Simulation summary

formula & space group & system & functional & ω$_{log}$ (r2SCAN, with any SOC correction) [meV] & defect-free London length λ$_{L}$ calculated with r2SCAN, including the spin-orbit correction if any [nm] & coherence length ξ of the defect-free superconductor from r2SCAN, with any correction for spin-orbit interaction [nm] & electron–phonon coupling constant times mean square phonon energy (r2SCAN, including any spin–orbit correction) [meV²] \\
\hline
cubic Sc$_{3}$GaO & Pm$\bar{3}$m & spin-orbit: if heavy & r2SCAN & 24.1 & 64 & 1414 & 319 \\